{"compound": "TiZnGa", "space_group": "P-6m2", "method": "HSEsol", "remark": "without LO-TO splitting", "top optical phonon [cm-1]": 272}